First-principles data

r2SCAN predicts that the F-43m BAs host with silicon incorporated at 1.56% of the arsenic lattice positions (5.7×10²⁰ cm⁻³) (periodic array of neutral dopants, at the undoped r2SCAN lattice, no spin-orbit coupling) (remark: not checked against measurements) has a hole–dopant scattering potential (rms matrix element × cell volume) for states 0.57 Å⁻¹ apart and 0.35 eV from the band edge of 27 eV Å³.

r2SCAN gives GaP (F-43m) at 6.25% C occupancy of the P site (1.5×10²¹ C atoms per cm³) (periodic array of neutral dopants, at the undoped r2SCAN lattice, no spin-orbit coupling) (remark: not checked against measurements) a hole–dopant scattering potential (rms matrix element × cell volume) for states 0.81 Å⁻¹ apart and 0.29 eV from the band edge of 10 eV Å³.

r2SCAN gives heavily doped Si (Fd-3m) with Be substituting for 1.56% of the host atoms (7.7×10²⁰ cm⁻³) (periodic array of neutral dopants, at the undoped r2SCAN lattice, no spin-orbit coupling) (remark: not checked against measurements) a hole–dopant scattering potential (rms matrix element × cell volume) for states 0.58 Å⁻¹ apart and 0.29 eV from the band edge of 100 eV Å³.

r2SCAN gives the F-43m SiGe host with beryllium incorporated at 3.12% of the silicon lattice positions (7.3×10²⁰ cm⁻³) (ordered alloy, periodic array of neutral dopants, at the undoped r2SCAN lattice, no spin-orbit coupling) (remark: not checked against measurements) a hole–dopant scattering potential (rms matrix element × cell volume) for states 0.57 Å⁻¹ apart and 0.34 eV from the band edge of 87 eV Å³.

LAK on r²SCAN geometries gives the F-43m AlSb host with zinc incorporated at 3.12% of the aluminum lattice positions (5.4×10²⁰ cm⁻³) (periodic array of neutral dopants, at the undoped r2SCAN+rVV10 lattice, no spin-orbit coupling) (remark: not checked against measurements) a hole–dopant scattering potential (rms matrix element × cell volume) for states 0.51 Å⁻¹ apart and 0.21 eV from the band edge of 69 eV Å³.

TASK on r²SCAN geometries predicts that the F-43m AlP host with carbon incorporated at 3.12% of the phosphorus lattice positions (7.6×10²⁰ cm⁻³) (periodic array of neutral dopants, at the undoped r2SCAN lattice, no spin-orbit coupling) (remark: not checked against measurements) has a hole–dopant scattering potential (rms matrix element × cell volume) for states 0.57 Å⁻¹ apart and 0.15 eV from the band edge of 35 eV Å³.

LAK on r²SCAN geometries gives InAlP2 (P-4m2) with Mg on 6.25% of the In sites (6.8×10²⁰ cm⁻³) (ordered alloy, periodic array of neutral dopants, at the undoped r2SCAN lattice, no spin-orbit coupling) (remark: not checked against measurements) a hole–dopant scattering potential (rms matrix element × cell volume) for states 0.55 Å⁻¹ apart and 0.19 eV from the band edge of 34 eV Å³.

TASK on r²SCAN geometries predicts that the F-43m GaSb host with germanium incorporated at 3.12% of the antimony lattice positions (5.5×10²⁰ cm⁻³) (periodic array of neutral dopants, at the undoped r2SCAN+rVV10 lattice, no spin-orbit coupling) (remark: not checked against measurements) has a hole–dopant scattering potential (rms matrix element × cell volume) for states 0.52 Å⁻¹ apart and 0.30 eV from the band edge of 33 eV Å³.

TASK on r²SCAN geometries gives 3C-SiC (F-43m) with Mg on 1.56% of the C sites (7.6×10²⁰ cm⁻³) (periodic array of neutral dopants, at the undoped r2SCAN lattice, site symmetry 3m, no spin-orbit coupling) (remark: not checked against measurements; another form is close in energy, and other methods may prefer it) a hole–dopant scattering potential (rms matrix element × cell volume) for states 0.62 Å⁻¹ apart and 0.14 eV from the band edge of 18 eV Å³.

LAK on r²SCAN geometries gives InAs (F-43m) at 6.25% Ca occupancy of the In site (1.1×10²¹ Ca atoms per cm³) (periodic array of neutral dopants, at the undoped r2SCAN+rVV10 lattice, no spin-orbit coupling) (remark: not checked against measurements) a hole–dopant scattering potential (rms matrix element × cell volume) for states 0.73 Å⁻¹ apart and 0.26 eV from the band edge of 33 eV Å³.

r2SCAN gives AlAs (F-43m) with Zn on 3.12% of the Al sites (6.8×10²⁰ cm⁻³) (periodic array of neutral dopants, at the undoped r2SCAN lattice, no spin-orbit coupling) (remark: not checked against measurements) a hole–dopant scattering potential (rms matrix element × cell volume) for states 0.55 Å⁻¹ apart and 0.17 eV from the band edge of 63 eV Å³.